Calculated properties

MnBe2SrF8 (C2/m, monoclinic) by r2SCAN+U → distance to the convex hull 38 meV per atom, volumetric mass density 3.31 g/cm3
Al3Ba2Si (Pmm2, orthorhombic) by r²SCAN → enthalpy of formation -0.37 eV per atom
PdAgAu2 (P4/mmm) by r²SCAN → Re(ε) at 633 nm -9.0, imaginary part of the dielectric function at 633 nm 13
TiNiBaS3 (Cmcm, orthorhombic) by r²SCAN → stiffness coefficient c44 34.0 GPa, stiffness coefficient c55 37.9 GPa, stiffness coefficient c66 53.3 GPa
ScCeK2Te4 (P2/m, monoclinic) by r2SCAN+rVV10 → K 3p electron count per atom (filled states) 6.0, normalized first moment of the occupied K 3p projected density of states about the VBM -14.50 eV, Ce 5d electron count per atom (filled states) 1.8, Ce 4f electron count per atom (filled states) 1.2, normalized first moment of the occupied Ce 4f projected density of states about the VBM -0.18 eV, Sc 3d electron count per atom (filled states) 1.6
Al3Sr4Ge (Pmm2, orthorhombic) by r²SCAN → shear modulus 20.4 GPa, Young's modulus 50.5 GPa, ν 0.24, volumetric mass density 3.23 g/cm3, modulus of hydrostatic compression 32.3 GPa, universal anisotropy index A^U 0.72
Ga8Pt3Ba3 (Immm, orthorhombic) by r²SCAN → absorption cross section per particle volume (C_abs/V) for a small sphere immersed in water, 400 to 700 nm 16 μm²/μm³, absorption cross section per particle volume (C_abs/V) for a small sphere immersed in water, 700 to 1350 nm 5.4 μm²/μm³
InYCsTe3 (P21/m, monoclinic) by r2SCAN+rVV10 → shortest In–Te distance 2.86 Å, shortest Y–Te distance 3.03 Å, shortest Cs–Te distance 3.71 Å